Task: estimate the r2SCAN result for the In-C pair (In_{Hf}–C_{O}) in m-hafnium oxide (in its lowest form at each charge) (remark: the pair may not be bound; not checked against measurements).
Answer: lowest principal value of the elastic dipole (positive if it expands the crystal) (charge -3, Fermi level at the valence band top) 12.2 eV, middle principal value of the elastic dipole (positive if it expands the crystal) (charge -3, Fermi level at the valence band top) 16.1 eV and highest principal value of the elastic dipole (positive if it expands the crystal) (charge -3, Fermi level at the valence band top) 28.8 eV

Task: estimate the ωB97M-V/SMD//B3LYP-D4 with no outer waters result for the aqueous species Sn(HPO4)(OH)3(H2O)2⁻ (octahedral, singlet, ligand bound by 1 phosphoryl O, protonated at phosphoryl O; ligand, in any protonation state: phosphate).
Answer: Wiberg bond order from Sn to the ligand's phosphoryl O 0.47, lowest Wiberg bond order from Sn to hydroxide 0.60, highest Wiberg bond order from Sn to hydroxide 0.61 and Wiberg bond order from Sn to water 0.30

Q: What does PBEsol on HSE06 geometries give for Co on the Zr site (Co_{Zr}) in baddeleyite (zirconia) (charge 0, spin 5/2, about C1 symmetry, nucleus: Zr with 7 O at 2.05 to 2.26 Å, 3.8 Å from the atom with the most spin) (remark: not checked against measurements)?
A: The quadrupole coupling eQVzz/h of ⁹¹Zr is -29.5 MHz.

Q: What does DD-PBE0 on HSE06 geometries give for Pt on the Al site (Pt_{Al}) in sapphire (alumina) (charge -2, spin 1/2, about C1 symmetry) (remark: this charge is never the stable one)?
A: The net spin on all the Al atoms is 0.01 electrons, the net spin on all the O atoms is 0.24 electrons and the net spin on all the Pt atoms is 0.74 electrons.

Q: What does rev-vdW-DF2 give for an ordered monolayer of the amine C18H39N (R-NH2 → RNH2*, R = octadecyl) on uncoated beta-Mo2N(001) (3.69 molecules per nm², 2 per cell) (remark: r2SCAN+rVV10's magnetism here may be an artefact)?
A: The number of gauche bonds in the tails is 0 per cell, the mean number of bonds to the surface is 1 per molecule and the mean bond length from the molecule's N to the surface's Mo is 2.29 Å.

Task: estimate the HSE06 on r2SCAN geometries result for a Zn atom (bonded to 4 O; 3.85 Å from the defect) at an O vacancy holding two H (charge +2; as one H on metal and a hydroxyl; the missing O was bonded to 2 Ga and 1 Zn; nearest metals Ga at 1.8 Å, Zn at 2.2 Å, Ga at 2.9 Å, Zn at 3.1 Å and Ga at 3.2 Å) in amorphous Ga-Zn oxide (Ga:Zn = 1:1) (remark: such values missed their lab check; a learned potential made the glass).
Answer: quadrupole coupling C_Q of ⁶⁷Zn -28.3 MHz

Task: estimate the r2SCAN+rVV10 result for non-polar orthorhombic (Pbcn) HfO2 with Be on 3.12% of the cation sites and compensating vacancies on 1.56% of the O sites (clamped to the polar phase's (001) plane at 0% biaxial strain, in its own lowest orientation, one quasi-random Hf31BeO63 cell).
Answer: mean Bader charge of Be 1.76 e, mean Bader charge of Hf 2.74 e and mean Bader charge of O -1.38 e

Task: estimate the PBEsol on r2SCAN+rVV10 geometries result for (0001)-oriented wurtzite Al0.67Sc0.33N sandwiched between bottom Mo(110) and top W(110) in short circuit (8 cation planes thick, ordered alloy with zigzag chains of the rarer cation, bcc Mo and bcc W strained to fit the film, abrupt single-domain model, at the top electrode) (remark: the same calculation in r2SCAN+rVV10 missed its lab check; includes any change in the interface's bonding).
Answer: change in the electron barrier on polarization switching (pointing away from the electrode minus toward it) -0.50 eV

Task: estimate the r2SCAN+rVV10 with PBEsol's Born charges and ε∞ result for tetragonal Ba5Hf4O13 (#139).
Answer: static permittivity (at 0 K) 30.3

Q: What does PBEsol on HSE06 geometries give for Si on La's site in hexagonal La2O3 (P-3m1) (charge 0, spin 1/2, about Cs symmetry, nucleus: La with 7 O at 2.35 to 2.74 Å, 8.64 Å from the atom with the most spin) (remark: hardly checked against measurements for such a metal; this charge is never the stable one; probably depends on the cell's size; the orbital term is left out, and may be large; the isotropic part lacks core polarization)?
A: The isotropic ¹³⁹La hyperfine coupling a is 14.2 MHz and the axial ¹³⁹La hyperfine coupling b (A∥ = a + 2b) is -0.31 MHz.

Task: estimate the r2SCAN+rVV10//rev-vdW-DF2 result for cyclo[CCH2CHCHCHCHCH2CH] on the Al/Cu-terminated θ-CuAl2(101) surface (remark: the same calculation in rev-vdW-DF2 missed its lab check; the surface itself rearranges).
Answer: formation energy (against CH4(g) and H2(g)) 9.61 eV

Task: estimate the RPBE//rev-vdW-DF2 result for the reaction RhCl3* → RhCl2* + Cl* on Si-terminated MnP-type RhSi(011) (axes b < a < c) precovered with 8.2 I per nm² (1.58 nm² cell) (remark: the saddle has no imaginary mode on a rigid slab).
Answer: energy of the transition state relative to the gas-phase reactant 0.35 eV and energy of the transition state less that on the clean surface, both relative to the gas 3.23 eV